First-principles data

formula	symmetry	case	functional	reflectivity at 589 nm [%]	refractive index at a wavelength of 589 nm	imaginary refractive index (589 nm)	refractive index at a wavelength of 193 nm	imaginary refractive index (193 nm)
orthorhombic silver gallium oxide	Pna2_1	-0.5% (100) biaxial strain	PBEsol	15.51	2.213	0.392	1.912	0.718